PET-MAD gives CsBa11Th4Au24Zn8 (P6/mmm) (temperature: 1200) a difference between the largest and the smallest expansion along the cell's axes, from 300 K to 1200 K, in dynamics under a universal potential of 4.8 10⁻⁶/K. PET-MAD gives nickel gallium germanide (Ni₄Ga₃Ge₄) (R-3m) (temperature: 1200) a difference between the largest and the smallest expansion along the cell's axes, from 300 K to 1200 K, in dynamics under a universal potential of 2.4 10⁻⁶/K. PET-OMat predicts that the Zr-Ni-Sn compound Zr₆Ni₇Sn₆ (C222) (temperature: 1200) has a difference between the largest and the smallest expansion along the cell's axes, from 300 K to 1200 K, in dynamics under a universal potential of 0.1 10⁻⁶/K.